Simulation summary

Formula	Case	Functional	Remark	Result
H-covered Si(001)-2×1, strained by +3.0% in its plane	neutral Ga atom on Si's site, 2.51 nm² cell	rev-vdW-DF2//r2SCAN+rVV10	r2SCAN+rVV10 missed its lab check	segregation energy from the ninth atomic layer to the top atomic layer (negative if favourable) 0.29 eV; segregation energy from the ninth atomic layer to the second atomic layer (negative if favourable) 0.08 eV; segregation energy from the ninth atomic layer to the third atomic layer (between the dimer rows) (negative if favourable) -0.15 eV; segregation energy from the ninth atomic layer to the third atomic layer (under a dimer row) (negative if favourable) 0.22 eV; segregation energy from the ninth atomic layer to the fourth atomic layer (between the dimer rows) (negative if favourable) -0.08 eV; segregation energy from the ninth atomic layer to the fourth atomic layer (under a dimer row) (negative if favourable) 0.14 eV
O substituting for N in a stack of amorphous Al2O3 sandwiched between TiN(001) electrodes, with 5.2 nm⁻² of excess O	electrode site coordinated to 6 Ti, 4.3 Å in from interface 1, density per area 8.6×10¹³ cm⁻²	PBEsol	one site in one model; not checked against measurements	formation energy at the electrode's Fermi level (against O2 molecules and N2 molecules) -1.50 eV